Crystal  Symmetry  Theory  D(E) averaged from about 0.2 eV below to about 0.2 eV above EF [states/eV per atom]  G_VRH [GPa]  Young's modulus (Voigt–Reuss–Hill average) [GPa]  Poisson's ratio from the Hill-averaged bulk and shear moduli  Longitudinal wave velocity of the polycrystalline aggregate [km/s]  Transverse elastic wave velocity in the polycrystal [km/s]
BaCu₂Sn₂  C2/m, No. 12  GGA-PBEsol  0.492  31.16  78.19  0.255  3.631  2.083